Calculated properties

Cd4MgHgZn2Te8 [Imm2] by HSE → E_f -0.60 eV per atom
PdAuNiSn2 [P3m1] by LDA (remark: doubtful: it includes the strain energy of another functional's geometry) → E_f -0.25 eV per atom